Computed values

We ran HSE06 on r²SCAN geometries on an In atom (bonded to 5 O; 2.09 Å from the defect) at an O vacancy (charge +2; the missing O was bonded to 1 In and 2 Zn; nearest metals Zn at 2.0 Å, In at 2.1 Å, Zn at 2.4 Å, Zn at 3.4 Å and Zn at 3.4 Å) in amorphous InZnO_x (In/Zn = 1/1) (remark: such values missed their lab check, which had only other elements; a learned potential made the glass; includes a lasting rearrangement of the glass) and found that its quadrupole coupling C_Q of ¹¹⁵In is -216 MHz.
We ran HSE06 (relaxed in HSE06) on oxygen interstitial (O_i) in amorphous In-Ga oxide with In:Ga = 1:1 (at a site where it relaxes in charge state 0 to a peroxide ion, with O–In bonds of 2.26, 2.31 and 2.41 Å on one O and 2.16 and 2.30 Å on the other) (remark: a learned potential made the glass; not checked against measurements, and a related check on crystals missed; one site in one model; a lower form of another sort isn't counted) and found that its transition level below conduction band (0/-1) is 0.66 eV, its transition level below conduction band (-1/-2) is 1.59 eV, its transition level above valence band (0/-1) is 1.97 eV and its transition level above valence band (-1/-2) is 1.04 eV.
We ran HSE06 ΔSCF on r²SCAN+rVV10 geometries on a surface N atom (bonded to H and Si, and to Sb of the adsorbate; accepting an H bond from N, donating an H bond to N; level with the adsorbate-free surface's top heavy atom) beside the adsorbed product of the step N-H* + SbCl3 → N-SbCl2* + HCl on (0001) surface of β-Si3N4 with NH2 and NH coverages of 6.0 and 6.0 nm⁻² (0.67 nm⁻² coverage) (remark: its lab check passed, but had no case like this; the product may have lower forms; less sure, as electrons probably drifted into a level that the hole pulls down) and found that its core-level N 1s binding energy (from the vacuum level of the adsorbate-free surface, calibrated to one measured line) is 401.58 eV and its core-level N 1s binding-energy shift (relative to the substrate's own line) is 1.14 eV.
When an O atom (bonded to 4 Zn at 1.91 to 2.00 Å) in amorphous In-Ga-Zn oxide (In:Ga:Zn = 5:1:6) (defect-free, quenched sample 7) is calculated with r²SCAN with semicore states (remark: such values missed their lab check; a learned potential made the glass), the quadrupole coupling C_Q of ¹⁷O is -2.06 MHz.
When the recoil ejection of H from the surface of (100)-oriented Si0.5Ge0.5 (2×1 reconstruction, starting termination of one H per dimer atom, subsequent HF uptake of 2.4 nm⁻²) (individual trajectory of hydrogen recoiling perpendicularly outward from 1.66 Å below the slab's highest atom, initial kinetic energy 3.349 eV, 1 H–Ge bond to the surface, 0 K, 1.22 nm² cell) is calculated with r²SCAN molecular dynamics, the greatest force pulling the H back is 2.70 eV/Å, the rise of the H at the greatest force is 0.53 Å, the angle of its flight from the normal (as the H comes clear) is 31 degrees, the kinetic energy of its lateral motion (as the H comes clear) is 0.05 eV, the kinetic energy of the slab (as the H comes clear) is 0.02 eV and the largest displacement in the slab (as the H comes clear) is 0.05 Å.
When the ligand transfer Cl* + HCOOH → HCOO* + HCl, which hands HCOO to a top Ga atom (originally bonded to 3 N and 2 Cl) on 3/4-ML Cl-covered GaN(0001) (ML = one Cl per top Ga) (in-plane supercell area: 1.05 nm2) is calculated with HSE06-D3(BJ)//r²SCAN+rVV10 (remark: not checked against measurements; the polar slab has an unscreened field), the adsorption energy before reaction (negative if bound) is -0.76 eV and the reaction energy (from the separated reactants to the separated products, in the surface's lowest form found) is -0.52 eV.
When the band of the bend of SiH bonded to Ge and two Si (4 modes per cell) at the reacting site after the step Si2H6(g) → Si2H5* + H* (at two bonded surface atoms (bare Si and bare Ge)) on otherwise H-saturated Si(110) surface (slab model with a cell area of 1.3 nm²) is calculated with rev-vdW-DF2 (remark: not checked against measurements; the product may have lower forms), the infrared intensity (per cell, field normal to the surface) is 3.5 km/mol.
When the Al_{Zr}-Y_{Zr} complex in monoclinic O2Zr (charge -1, spin 1/2, about C1 symmetry, nucleus: Zr with 7 O at 2.03 to 2.35 Å, 2.17 Å from the atom with the most spin) is calculated with r²SCAN on HSE06 geometries (remark: this charge is never the stable one), the quadrupole coupling eQVzz/h of ⁹¹Zr is -36.2 MHz and the net spin on the atom (in its Voronoi cell) is -0.017 electrons.
When Bi on S's site in 1T-HfS2 in P-3m1 is calculated with HSE (remark: not converged with the cell's size; spin-orbit coupling matters here, and is left out; a charge may not be stable; an unsure finite-size correction; not checked against measurements), the transition level above valence band (+5/+4) is 0.27 eV and the transition level below conduction band (+5/+4) is 1.60 eV.
We ran HSE06-D3//r²SCAN+rVV10 on SiF4 on the pristine bixbyite Y2O3 (111) surface (coverage 0.52 per nm², reacted: split into SiF3 (on O and Y) and F (on Y), 1 Si-F bond opened) (remark: not checked against measurements; other products may be lower) and found that its reactive adsorption energy from the gas (negative if exothermic) is -3.04 eV.
When an O vacancy with added F near the Al2O3/Ga-terminated GaAs(001) interface (0.1 Å into the amorphous Al2O3 from interface 1, the upper cation-terminated (001) face of GaAs against Al2O3) is calculated with HISS (remark: one site in one model; shallow levels aren't counted), the stable charge with the Fermi level at the VBM of GaAs is 1 e and the stable charge with the Fermi level at the CBM of GaAs is -1 e.
When a Zn vacancy plus added H near the amorphous HfO2/amorphous InGaZn4O7 interface (2.2 angstroms inside the InGaZn4O7 (amorphous) from interface 1) is calculated with HSE (remark: one site in one model; the defect moves or rebonds away from this site; includes a wider rearrangement of the stack; the passivant doesn't stay bonded at the defect; not checked against measurements), the binding energy (positive if bound) relative to interstitial H 5.8 Å into the amorphous InGaZn4O7 (Fermi level at the VBM of amorphous InGaZn4O7) is 0.43 eV and the binding energy (positive if bound) relative to interstitial H 5.8 Å into the amorphous InGaZn4O7 (Fermi level at mid-gap of amorphous InGaZn4O7) is 0.70 eV.
When a near-interfacial V_Si center in a HfO2-on-Si(001) stack (3.0 Å into the Si from interface 2, the lower (001) face of Si against HfO2, at a site bonded to 4 Si) is calculated with HISS (remark: one site in one model; a nearby site is lower; a lower state of another sort isn't counted; not converged with the cell's size; the same calculation in HSE06 missed its lab check), the transition level above valence band of Si (+2/+1) is 0.13 eV.
We ran RPBE on diffusion of Ga along the fcc Cu Σ5 (310)[001] symmetric tilt GB (remark: the same calculation in r2SCAN missed its lab check) and found that its energy of the substitutional Ga above the most stable state of Ga there is 0.00 eV, its energy of the pair of substitutional Ga and a vacancy on Cu sites above the most stable state of Ga there is 0.47 eV and its energy of the Ga interstitial or interstitialcy above the most stable state of Ga there is 0.28 eV.
We ran r²SCAN on an O atom (bonded to 2 In and 1 Zn; to 3 In and 1 Zn without the defect; 3.72 Å from the defect) at an O vacancy holding two H (charge 0; as two H on metals; the missing O was bonded to 2 In and 2 Zn; nearest metals Zn at 1.8 Å, In at 2.2 Å, In at 2.4 Å, Zn at 2.6 Å and Ga at 3.3 Å) in amorphous In-Ga-Zn oxide (In:Ga:Zn = 1:1:2) (remark: such values missed their lab check; a learned potential made the glass) and found that its quadrupole coupling C_Q of ¹⁷O is 3.34 MHz and its field-gradient asymmetry η is 0.56.
When the surface reaction MoOF4_ads → MoOF3_ads + F_ads on Mo(110) with 10.7 × 10¹⁴ cm⁻² of preadsorbed O (periodic surface cell of 1.12 square nanometres) is calculated with r²SCAN+rVV10//rev-vdW-DF2 (remark: the same calculation in rev-vdW-DF2 missed its lab check on clean surfaces' barriers; the layer rearranges into a higher form than its reference, and a lower one may exist; an adsorbed state may be short-lived; the layer has a lower arrangement that the search missed), the activation barrier from the adsorbed reactant is 0.44 eV.